(101) surface of α-cristobalite SiO₂ with 4.9 Q³ silanols/nm², band of the Si-O stretch of OH bonded to Hf and Si (mixed with the motion of the slab's own bonds; one mode per cell) at the reacting site before the step O-HfCl3* + NH3 → O-HfCl2(NH2)* + HCl (earlier: HfCl4 binds at O-H and loses Cl as HCl), 1.6 nm² cell by rev-vdW-DF2 (remark: such values missed their lab check in r2SCAN+rVV10; less sure, as it couples to atoms that were held) -> wave number (harmonic) 800 cm^-1
Si, H in an interstitial position complexed with a substitutional S atom, charge +1, C3v symmetry, local vibrational mode: the highest of 2, mainly a stretch of Si-H by RPBE at r2SCAN's lattice -> harmonic frequency calculated in the 64-atom host supercell with one k-point 1859 cm^-1
β-Si₃N₄, C replacing Si complexed with B replacing Si, charge 0, C1 symmetry, local vibrational mode: the 3rd highest of 5, in a phonon gap by HSE06 at r2SCAN's lattice (remark: its lab check passed, but had no case like this) -> wave number within the harmonic approximation 831 cm^-1
hydroxylated (1̄11) surface of monoclinic HfO₂ with 2.3 terminal OH/nm² and 2.3 bridging OH/nm², band of the bend of OH bonded to two Hf (mixed with the Hf-O stretch of OH bonded to two Hf; the 4th highest in wavenumber of 5 such; one mode per cell) at the reacting site after the step O-HfCl3* + H2O → O-HfCl2(OH)* + HCl (earlier: HfCl4 binds at O-H and loses Cl as HCl), 1.3 nm² cell by r2SCAN+rVV10 (remark: such values missed their lab check in r2SCAN+rVV10; the product may have lower forms) -> wave number (harmonic) 605 cm^-1
monoclinic ZrO₂ (space group P2₁/c), O self-interstitial complexed with H in an interstitial position, charge -1, C1 symmetry, local vibrational mode: the 2nd highest of 3, a bend or wag of H across its bond to O by PBEsol at r2SCAN's lattice -> wave number within the harmonic approximation 961 cm^-1
α-Al2O3 (space group R-3c), C on O's site next to interstitial H, charge +3, C1 symmetry, local vibrational mode: the 3rd highest of 4, a bend or wag of H across its bond to C by r2SCAN -> wave number within the harmonic approximation 1268 cm^-1
H-covered Ge(001)-2×1, with its top layer of Si, band of the rock of SiH2 bonded to two Ge (2 modes per cell) at the reacting site before the step H* + H* → H2(g) (with both atoms from the first of two neighbouring top atoms that aren't dimerised (SiH-H and SiH-H); each site atom also has an outer H), 2.6 nm² cell by r2SCAN+rVV10 -> intensity-weighted average harmonic wavenumber 367 cm^-1, harmonic frequency ω of the deuterated analog (D for H) 292 cm^-1
ZnO, H in an interstitial position complexed with Li replacing Zn, charge 0, C3v symmetry, local vibrational mode: the 3rd highest of 5, shared by the defect's Li and H, 2-fold degenerate by r2SCAN (remark: its lab check passed, but had no case like this; may lie within the host's longitudinal optical band) -> wave number within the harmonic approximation 594 cm^-1, harmonic frequency from the reduced set of displacements used to compare functionals 596 cm^-1, vibrational frequency in the harmonic approximation with lithium-6 rather than lithium-7 in the defect centre 614 cm^-1